DFT (r2SCAN) run on Zr2PdAs3 [P-4m2] finished: density of electronic states g(E) within roughly 0.4 eV on either side of the Fermi level = 0.402 states/eV per atom
rev-vdW-DF2 run on Ru-Pt-Al compound Ru2PtAl3 [P2/m] finished: density of electronic states g(E) within roughly 0.4 eV on either side of the Fermi level = 0.363 states/eV per atom
TM run on Nb-Mn-Re compound Nb10MnRe [I4/mmm] finished: density of electronic states g(E) within roughly 0.4 eV on either side of the Fermi level = 0.972 states/eV per atom
OFR2 run on copper sulfide (CuS) [P63mc], -2.4% biaxial strain in the (0001) plane finished: density of electronic states g(E) within roughly 0.4 eV on either side of the Fermi level = 0.758 states/eV per atom
LDA+SOC run on Nb-V-Zn compound Nb3V2Zn [Cmmm] finished: density of electronic states g(E) within roughly 0.4 eV on either side of the Fermi level = 1.213 states/eV per atom
BEEF-vdW run on Cr-Ru compound CrRu [Pm-3m] finished: density of electronic states g(E) within roughly 0.4 eV on either side of the Fermi level = 1.452 states/eV per atom, spin polarization near EF = 74.07 %, Γ-point frequency of the computational cell's topmost phonon branch = 248.8 cm-1, maximum local spin moment = 1.945 μB
LDA+U run on rhodium indium oxide (RhInO4) [P21/c] finished: density of electronic states g(E) within roughly 0.4 eV on either side of the Fermi level = 0.648 states/eV per atom
DFT (PBEsol) run on La-Ag-Au compound LaAgAu3 [Imm2] finished: density of electronic states g(E) within roughly 0.4 eV on either side of the Fermi level = 0.396 states/eV per atom, Γ-point frequency of the computational cell's topmost phonon branch = 189.0 cm-1